First-principles data

BiLa$_{4}$Te$_{7}$ [P-4m2, #115], neutral missing Te atom (site 5 of 5), 24-atom supercell | DFT (PBEsol) | density of states within about 0.4 eV of the Fermi energy: 0.332 states/eV per atom
MoW$_{6}$Nb [P4/mmm, #123], substitutional Ta on the Nb site, site fraction 1/4 | HSE06 hybrid DFT | density of states within about 0.4 eV of the Fermi energy: 0.313 states/eV per atom
NbTa$_{2}$ZrN$_{4}$ [P-6m2, #187] | r2SCAN+D3(BJ)-ATM | density of states within about 0.4 eV of the Fermi energy: 0.241 states/eV per atom
Cu$_{3}$Ir$_{4}$O$_{12}$ [Im-3, #204], neutral missing Cu atom, 38-atom supercell | r2SCAN+rVV10 | density of states within about 0.4 eV of the Fermi energy: 0.762 states/eV per atom
FeSrBaO$_{4}$ [Cmcm, #63], neutral F interstitial defect, 28-atom supercell | DFT (PBEsol) | density of states within about 0.4 eV of the Fermi energy: 0.326 states/eV per atom | spin polarization near the Fermi level: -56.27 % | net μ$_{spin}$ per cell: 13.64 μ_B | largest local magnetic moment (spin contribution): 3.141 μ_B
L12-ordered Pt$_{3}$Co, substitutional Ti on the Pt site, site fraction 1/24 | r2SCAN meta-GGA | density of states within about 0.4 eV of the Fermi energy: 0.735 states/eV per atom | spin polarization near the Fermi level: -25.15 % | largest local magnetic moment (spin contribution): 2.264 μ_B
MgHfPt14 [P4/mmm] | BLYP | density of states within about 0.4 eV of the Fermi energy: 1.073 states/eV per atom
Zr2Ti5NiSi8 [Pm], neutral Ti-on-Si antisite (site 8 of 8), 32-atom cell | DFT (PBEsol) | density of states within about 0.4 eV of the Fermi energy: 0.617 states/eV per atom